DFT results

AgBiSBr2 (Cmcm), neutral Bi-on-Ag antisite, 30-atom cell, from the pure elements
functional: DFT (r2SCAN)
remark: doubtful: it includes the strain energy of another functional's geometry
energy of formation: 1.7 eV

Si5C3 (I-42m), neutral C vacancy (site 1 of 2), 40-atom cell, C-rich
functional: hybrid DFT (HSE06)
remark: doubtful: it includes the strain energy of another functional's geometry
energy of formation: 3.4 eV

InCu3O2 (Pccm), neutral O vacancy, 24-atom cell, from the pure elements
functional: MACE-MPA-0 (machine-learned potential)
energy of formation: 2.4 eV

YLu2TaO7 (Cmcm), neutral Lu-on-Y antisite, 44-atom cell, from the pure elements
functional: DFT (r2SCAN)
energy of formation: 0.4 eV

Ir2Cu3Al3 (P3m1), neutral vacancy on the Cu sublattice (next to 4 Al, 3 Cu and 4 Ir), 32-atom cell, from the pure elements
functional: DFT-PBEsol
remark: doubtful: a reported test of magnetic order or of stability may not show what is said of it
energy of formation: 0.3 eV

Sr5Ge2Sb (Fmmm), neutral Sb-on-Ge antisite, 32-atom cell, from the pure elements
functional: hybrid DFT (HSE06)
remark: doubtful: it includes the strain energy of another functional's geometry
energy of formation: -0.7 eV

Ga5Al3As6Sb2 (Pm), neutral As vacancy (site 6 of 6), 32-atom cell, from the pure elements
functional: DFT (LDA)
remark: doubtful: it includes the strain energy of another functional's geometry
energy of formation: 3.4 eV

cubic barium disilicide, neutral vacancy on the Ba sublattice, 48-atom cell, Ba-rich
functional: rev-vdW-DF2
remark: doubtful: it includes the strain energy of another functional's geometry
energy of formation: 3.1 eV

LaAg2Sn2 (I4/mmm), neutral Sn-on-Ag antisite, 25-atom cell, from the pure elements
functional: DFT (r2SCAN)
energy of formation: 1.2 eV

Na2UTe2O10 (C2/m), neutral Na interstitial, 30-atom cell, from the pure elements
functional: hybrid DFT (HSE06)
remark: doubtful: it includes the strain energy of another functional's geometry
energy of formation: -1.7 eV

Li2HgSiSe4 (I-42m), neutral vacancy on the Se sublattice, 32-atom cell, from the pure elements
functional: DFT-PBEsol
energy of formation: 2.3 eV

Sb2Se (P-3m1), neutral interstitial B atom, 36-atom cell, Sb-rich
functional: HSE06+D3(BJ)
remark: doubtful: it includes the strain energy of another functional's geometry
energy of formation: 2.1 eV